When an O atom (neighbours Ga at 1.78 Å (which has 4 O), In at 2.11 Å (5 O), In at 2.15 Å (6 O); 2.78 Å from the defect) at an O vacancy holding one H (charge +1; as H on metal; the missing O was bonded to 3 Ga; nearest metals Ga at 1.6 Å, Ga at 2.8 Å, Ga at 2.9 Å, In at 3.1 Å and Ga at 3.5 Å) in amorphous indium gallium oxide with an atomic In:Ga ratio of 1:2 is calculated with LAK ΔSCF on r2SCAN geometries (remark: not checked against measurements; a learned potential made the glass; without the cell's charged background, about 0.2 eV higher per unit of positive charge), the core-electron binding energy shift ΔCEBE of O 1s from the O mean in the defect-free film is -0.65 eV.